First-principles data

D019 Ir3W, Co-on-Ir substitution, substituted fraction x = 1/18 by SOGGA => density of electronic states g(E) within roughly 0.4 eV on either side of the Fermi level 0.592 states/eV per atom
orthorhombic SnAu3Sb2 (Fmmm) by optB88-vdW => density of electronic states g(E) within roughly 0.4 eV on either side of the Fermi level 0.431 states/eV per atom
orthorhombic InRh3Mg2 (Cmmm), neutral antisite Mg on the Rh sublattice (next to 2 In and 6 Mg), periodic cell with 54 atoms by HISS => density of electronic states g(E) within roughly 0.4 eV on either side of the Fermi level 0.264 states/eV per atom
hexagonal Sn2GeSi (P6_3mc), neutral antisite Si on the Sn sublattice (next to 1 Si and 3 Sn), periodic cell with 32 atoms by MGGAC => density of electronic states g(E) within roughly 0.4 eV on either side of the Fermi level 0.105 states/eV per atom
ScTe3, neutral Sc vacancy defect in a sheet, periodic cell with 32 atoms by DFT-PBEsol (remark: doubtful) => density of electronic states g(E) within roughly 0.4 eV on either side of the Fermi level 0.426 states/eV per atom
trigonal Sn4TaS6Se4 (P3m1) by r2SCAN+D3(BJ) => density of electronic states g(E) within roughly 0.4 eV on either side of the Fermi level 0.171 states/eV per atom
Zr2S3 (P-31c), neutral S interstitial, 40-atom cell by DFT (r2SCAN) => density of electronic states g(E) within roughly 0.4 eV on either side of the Fermi level 0.415 states/eV per atom
In3Au6BiSb2 (Cm) by BLYP => density of electronic states g(E) within roughly 0.4 eV on either side of the Fermi level 0.360 states/eV per atom
Sc3Zr3MnBiSb (P-6) by DFT (r2SCAN) => density of electronic states g(E) within roughly 0.4 eV on either side of the Fermi level 0.819 states/eV per atom, spin polarization around the Fermi energy 35.24 %, maximum site-projected spin moment 2.976 μB, E_mix (ref. Sc3Zr3MnSb2 and Sc3Zr3MnBi2, both P-62m) 0.227 meV/atom
trigonal Sc3GeS2 (P-3m1), Co-on-Ge substitution, substituted fraction x = 1/4 by HISS => density of electronic states g(E) within roughly 0.4 eV on either side of the Fermi level 0.327 states/eV per atom
tetragonal SnCd3S4 (P4/mmm) by DFT (r2SCAN) => density of electronic states g(E) within roughly 0.4 eV on either side of the Fermi level 0.097 states/eV per atom
Zr2Cu3Al (Fmmm) by DFT (r2SCAN) (remark: doubtful) => density of electronic states g(E) within roughly 0.4 eV on either side of the Fermi level 0.570 states/eV per atom
trigonal Pt3ZrSe5Te3 (P3m1), S-on-Se substitution (site 5 of 5), substituted fraction x = 1/15 by DFT (LDA) => density of electronic states g(E) within roughly 0.4 eV on either side of the Fermi level 0.350 states/eV per atom
trigonal W2Ta3TiN6 (P3m1) by r2SCAN+SOC => density of electronic states g(E) within roughly 0.4 eV on either side of the Fermi level 0.310 states/eV per atom, maximum site-projected spin moment 0.353 μB, largest single-atom μ_orb (magnitude) 0.013 μB
W4CoCuAl10 (Pmmm) by HSEsol => density of electronic states g(E) within roughly 0.4 eV on either side of the Fermi level 0.118 states/eV per atom, spin polarization around the Fermi energy -19.33 %, maximum site-projected spin moment 2.012 μB
BaPdSnSi2 (I4mm), Cd substituting for Pd, 1 in 5 by hybrid DFT (HSE06) => density of electronic states g(E) within roughly 0.4 eV on either side of the Fermi level 0.268 states/eV per atom
trigonal Ni6ZrGe6 (P-31m), neutral antisite Zr on the Ge sublattice (site 1 of 3), periodic cell with 39 atoms by DFT (r2SCAN) => density of electronic states g(E) within roughly 0.4 eV on either side of the Fermi level 0.590 states/eV per atom
hexagonal Zn4Mg6Sr (P-6m2), neutral Zn vacancy defect (8-fold site), periodic cell with 33 atoms by optB88-vdW => density of electronic states g(E) within roughly 0.4 eV on either side of the Fermi level 0.403 states/eV per atom
rhombohedral Co3MoSi4 (R3), neutral interstitial N, periodic cell with 32 atoms by SG4 => density of electronic states g(E) within roughly 0.4 eV on either side of the Fermi level 0.703 states/eV per atom
orthorhombic Al3RuNb8C4 (Imm2), neutral Nb vacancy defect (site 2 of 4), periodic cell with 32 atoms by r2SCAN+SOC => density of electronic states g(E) within roughly 0.4 eV on either side of the Fermi level 0.389 states/eV per atom
WIr8 (I4/mmm) by hybrid DFT (HSE06) => density of electronic states g(E) within roughly 0.4 eV on either side of the Fermi level 0.580 states/eV per atom
monoclinic Cu2Ir7Y2La (C2/m), Lu-on-Y substitution, substituted fraction x = 1/6 by DFT-PBEsol => density of electronic states g(E) within roughly 0.4 eV on either side of the Fermi level 0.722 states/eV per atom
orthorhombic Al8Cu3Ag2 (Cmmm), neutral Al vacancy defect (10-fold site), periodic cell with 26 atoms by DFT (LDA) => density of electronic states g(E) within roughly 0.4 eV on either side of the Fermi level 0.276 states/eV per atom
orthorhombic SiBi3S6 (Cmc2_1), Sb-on-Si substitution, substituted fraction x = 1/4 by DFT-PBEsol => density of electronic states g(E) within roughly 0.4 eV on either side of the Fermi level 0.136 states/eV per atom
tetragonal Sn2GaAg (P4/mmm) by DFT (r2SCAN) => density of electronic states g(E) within roughly 0.4 eV on either side of the Fermi level 0.373 states/eV per atom
Rh3In (P63/mmc) by SCAN+rVV10 => density of electronic states g(E) within roughly 0.4 eV on either side of the Fermi level 0.908 states/eV per atom
Mn3Pt12Ga (P4/mmm), Ir substituting for Pt (site 3 of 5), 4.17% Ir by DFT-PBEsol => density of electronic states g(E) within roughly 0.4 eV on either side of the Fermi level 0.770 states/eV per atom, spin polarization around the Fermi energy 31.72 %, cell spin magnetic moment 24.16 μB, maximum site-projected spin moment 3.732 μB
tetragonal Tl2PdNaF6 (I4/mmm), neutral interstitial F, periodic cell with 30 atoms by hybrid DFT (HSE06) => density of electronic states g(E) within roughly 0.4 eV on either side of the Fermi level 0.179 states/eV per atom
orthorhombic Cu5Ni5Sc2 (Pmmm), Ti-on-Sc substitution (next to 10 Cu and 8 Ni), substituted fraction x = 1/4 by rev-vdW-DF2 => density of electronic states g(E) within roughly 0.4 eV on either side of the Fermi level 0.819 states/eV per atom
monoclinic In4CuCa (P2_1/m), neutral Cu vacancy defect, periodic cell with 24 atoms by mBEEF => density of electronic states g(E) within roughly 0.4 eV on either side of the Fermi level 0.313 states/eV per atom
Y2PdCuAl4 (Amm2) by DFT (r2SCAN) => density of electronic states g(E) within roughly 0.4 eV on either side of the Fermi level 0.306 states/eV per atom
SrAg4Ge2 (P2/m), neutral Ge vacancy, 28-atom cell by DFT-PBEsol => density of electronic states g(E) within roughly 0.4 eV on either side of the Fermi level 0.355 states/eV per atom